First-principles data

Compound, System, Method, Remark, "Reaction energy per molecule (from the uncoated surface and the gas, negative if favourable) [eV]"
clean Cu(111), "ordered monolayer of the thiol C11H22S (R-SH → RS* + ½ H2, R = undec-10-enyl), 5.21 molecules per nm², 2 per cell", optB88-vdW on rev-vdW-DF2 geometries, not checked against measurements; without the metal adatoms that real thiolates bind, -2.27
clean (-111) surface of monoclinic HfO2, "ordered monolayer of the alcohol C12H26O (R-OH → RO* + H*, R = dodecyl, H* on a surface anion), 4.58 molecules per nm², 2 per cell", BEEF-vdW on rev-vdW-DF2 geometries, "not checked against measurements; protons moved, so the layer isn't quite the equation's product", -1.56